Computed values

compound	case	method	remark	result
Si–Br bond rupture in liquid water by H2O attack on SiH(SiH<sub>3</sub>)<sub>2</sub>–Br (a model cluster for halogen-etched Si)	3 further explicit waters, in pure water, associative path	ωB97M-V/C-PCM//B3LYP-D4	this method missed its lab check; no saddle was found, so a constrained structure stands in for it	first transition-state free energy referenced to the reactants at infinite separation (silicon–oxygen bond formation, 25 °C) 26.8 kJ/mol
Si–N bond rupture upon H<sub>3</sub>PO<sub>4</sub> attack on the silicon nitride model compound Si(NH<sub>2</sub>)F<sub>2</sub>-NHSiH<sub>3</sub> in aqueous media	3 further explicit waters, etchant at 1 mol/L, associative path	r2SCAN-D4/SMD//B3LYP-D4	this method missed its lab check; the vibrations don't confirm a saddle	first transition-state free energy referenced to the reactants at infinite separation (silicon–oxygen bond formation, 25 °C) 23.9 kJ/mol
the aqueous cleavage of the Si-H bond of Si-H at a corner of a ten-atom cage cut from silicon and capped with H, as on a (111) face (a cluster model of silicon) by water	3 further explicit waters, in pure water, associative path	ωB97M-V/C-PCM//B3LYP-D4	this method missed its lab check; in ωB97M-V/SMD it lies below a neighboring minimum, so is no barrier from that side	Gibbs free energy of the first transition state (Si-O bond formation and 2 H transfers) relative to the separated reactants at 25 °C 125.7 kJ/mol
the aqueous cleavage of the Si-N bond of Si(OH)3-NHCH3 (a cluster model of SiCN) by water	3 further explicit waters, in pure water, associative path	ωB97M-V/SMD//B3LYP-D4	this method missed its lab check; in ωB97M-V/SMD it lies below a neighboring minimum, so is no barrier from that side	ΔG‡(TS1) vs. separated reactants (Si–O formation + H transfer, 25 °C) 49.8 kJ/mol; G<sub>rel</sub> of the 2nd TS (2 H transfers, T = 25 °C, zero at isolated reactants) 46.3 kJ/mol